{"formula": "Mn-Ru-Pb compound MnRu4Pb3", "sg": "I4/mmm, #139", "case": "+0.8% (001) biaxial strain", "xc": "HISS", "magnetic moment per atom [μ_B/atom]": 0.00}